| formula | symmetry | method | density of electronic states at εF [per eV per atom] |
|---|---|---|---|
| NbNiZn | P6_3/mmc, hexagonal | DFT (r2SCAN) | 0.32 |
| ScCoAl | Amm2, orthorhombic | DFT (r2SCAN) | 0.58 |
| La2Rh4PtB4 | Fmmm, orthorhombic | DFT (r2SCAN) | 0.42 |
| Y2AgAu2 | P4/mbm, tetragonal | DFT (r2SCAN) | 0.70 |
| MnTe2 | Pnnm, orthorhombic | DFT (r2SCAN) | 0.15 |
| SrPt3Ga6 | P2_1/m, monoclinic | DFT (r2SCAN) | 0.40 |
| Sc2Pd6Al | R-3m, rhombohedral | DFT (r2SCAN) | 0.33 |
| Ca2Au3Ga6 | P-62m, hexagonal | DFT (r2SCAN) | 0.32 |
| Y3Mg2RhIr2Zn | Amm2 | DFT (r2SCAN) | 0.48 |
| Y4MnGa12 | Im-3m | DFT (r2SCAN) | 0.26 |
| Sr3Sc2Bi4 | C2/m, monoclinic | r2SCAN+rVV10 | 0.45 |
| YNi5As2 | Immm, orthorhombic | DFT (r2SCAN) | 0.69 |
| CaRh2Ga | P6_3/mmc, hexagonal | DFT (r2SCAN) | 0.46 |
| Sr2RhAuAl4 | Amm2, orthorhombic | DFT (r2SCAN) | 0.43 |
| ScPd2In7 | I4/mmm, tetragonal | DFT (r2SCAN) | 0.30 |
| Ca2Pd2GaAl | Ibam, orthorhombic | DFT (r2SCAN) | 0.53 |
| Ti2TaAlC2 | P6_3/mmc, hexagonal | DFT (r2SCAN) | 0.38 |
| BaMg2Ga6 | Immm, orthorhombic | DFT (r2SCAN) | 0.28 |
| Sm3Bi7 | Immm, orthorhombic | r2SCAN+rVV10 | 0.54 |
| WMo4 | I4/m | DFT (r2SCAN) | 0.52 |
| TiVMo2 | F-43m | DFT (r2SCAN) | 0.88 |
| Ti2NbFe3 | P4/mmm, tetragonal | DFT (r2SCAN) | 0.79 |
| Ba2Au4Ge3Si | P-4m2, tetragonal | DFT (r2SCAN) | 0.41 |
| TaPd4Au4 | I4/mmm, tetragonal | DFT (r2SCAN) | 0.31 |